Computed values

| Formula | System | Theory | Remark | lg(k/s⁻¹) for passage over the barrier from the adsorbed state at 100 °C | lg(k/s⁻¹) for passage over the barrier from the adsorbed state at 200 °C | lg(k/s⁻¹) for passage over the barrier from the adsorbed state at 300 °C | lg(k/s⁻¹) for passage over the barrier from the adsorbed state at 400 °C |
|---|---|---|---|---|---|---|---|
| OH-terminated α-cristobalite SiO₂(101) with 4.9 OH nm⁻² as single silanols | reaction O-In(NMe2)2* + H2O → O-In(NMe2)(OH)* + HNMe2 (co-reactant's ligand exchange; following O-H* + In(NMe2)3 → O-In(NMe2)2* + HNMe2; the grafted In is bonded to one O and one OH of the surface), 1.63 nm² cell | transition-state theory on HSE06-D3(BJ)//r²SCAN+rVV10 | r2SCAN+rVV10 missed its lab check on barriers; a barrierless path may exist; a lower path may exist; the products lie above the transition state; the starting surface has a lower form | 10.0 | 10.6 | 11.0 | 11.3 |